DFT results

hydroxylated (101) face of α-cristobalite (SiO2) bearing 4.9 Q³ silanols per nm², etch step (*O)3Hf(OH) + HF(g) → (*O)3HfF + H2O(g) (HF replacing OH; Hf in place of the reacting Si atom), supercell cross-section 1.63 nm²; r2SCAN+rVV10 (remark: the saddle covers only a later part of the step); Hf-F distance at the transition state (a bond that the reaction forms) 1.93 Å; O-H distance at the transition state (a bond that the reaction forms) 0.97 Å; fluorine–hydrogen separation in the transition state for the bond that breaks 1.90 Å; hafnium–oxygen separation in the transition state for the bond that breaks 3.39 Å
a-InGaZnO4 obtained at a quenching rate of 270 K ps⁻¹, O atom (bonded to 1 In, 1 Ga and 1 Zn; 3.46 Å from the defect) at an O vacancy (charge +2; the missing O was bonded to 2 Ga and 1 Zn; nearest metals Ga at 2.1 Å, Ga at 2.7 Å, Zn at 2.7 Å, Ga at 3.4 Å and Zn at 3.9 Å); LAK on r2SCAN geometries (remark: such values missed their lab check; a learned potential made the glass; the sign means little, as η is near 1); C_Q(¹⁷O) -2.37 MHz